r2SCAN+rVV10 with HSE06 band edges gives the Al_Zr defect in monoclinic Cu2ZrTe3 (#12) (Δμ at the growth limit of lowest defect ΔH_f) a ΔH_f (E_F = E_VBM + E_g/2) of 0.48 eV. HSE06 predicts that the Sm_Sr defect in tetragonal strontium titanate (#99) (remark: By its imaginary polar vibration the perfect crystal would distort at 0 K, and these numbers are for the undistorted form; 4f levels left out) has a trap level E_t − E_v (+/0) of 3.36 eV and a trap depth E_c − E_t (+/0) of 0.00 eV. HSE06 predicts that the (001) surface of monoclinic HfO2 (P21/c) (ending in O over O and Hf, from the bulk band edges) has an E_vac − E_VBM of 8.4 eV. r²SCAN predicts that the AlB2-type yttrium diboride (10-10) surface (terminated by B over B) has a work function of 4.9 eV. r2SCAN+rVV10 gives the orthorhombic K3NbS4 (001) surface (#62) (terminated by S over 2 K, from the bulk band edges) an E_vac − E_CBM of 1.5 eV. r²SCAN gives a randomly mixed alloy of SrSi0.625Ge0.375O3 (#15) an E_f of -3.0 eV/atom. r²SCAN gives the V_Zn^{×} defect in tetragonal Ba2AgZn4Ga3 (#115) (at (0, 0.5, 0.88), Wyckoff 2g, in the Zn-rich regime) a formation energy of 0.8 eV. r²SCAN predicts that the orthorhombic La3Pd4Si4 (114) surface (#71) (terminated by Si over Si and LaPd) has a surface energy γ of 1.1 J m⁻². r²SCAN predicts that the cubic Li2MgIr (111) surface (#215) (terminated by half a plane of Li over Li) has a work function of 3.0 eV. r²SCAN gives the (01-12) surface of Sr3CoIrO6 (R-3c) (ending in half a plane of SrCo over O) a local magnetic moment of the topmost Co atoms of 2.09 μ_B. r2SCAN with HSE06 band edges predicts that N vacancy in Ba5Si2N6 (P212121) (site 4a at 0.16 0.74 0.71) (remark: further charges may be stable) has a ZPL energy for electron capture by the +2 charge state of 1.26 eV, an E_rel (e⁻ capture at q = +2) of 0.60 eV, an average vibrational quantum for electron capture by a centre of charge +2 of 51 meV, a lower limit of the Huang-Rhys parameter for electron capture at q = +2 of 11.7, a classical electron capture barrier ΔE_b (initial charge +2) of 0.18 eV and a peak emission energy E_em for electron capture at charge +2 (if radiative) of 0.66 eV. r2SCAN with HSE06 band edges predicts that the O_i defect in rhombohedral RbTmO2 (#166) has an E_ZPL (hole capture, initial charge -1) of 3.23 eV and a relaxation energy for hole capture in charge state -1 of 2.56 eV.